Simulation summary

- amorphous Al2O3 with 7.2 OH per nm², surface Al atom (bonded to 5 O, and to N of the adsorbate; 1.9 Å below the adsorbate-free surface's top heavy atom) beside intact adsorbed 1,2,4-triazole, coverage 0.90 per nm²: r²SCAN+rVV10 (remark: one small patch, and a learned potential made the glass; the surface is metastable, as it has a lower form) shortest bond length Al-O 1.82 Å, longest bond length Al-O 2.14 Å, bond length Al-N (to the adsorbate) 2.02 Å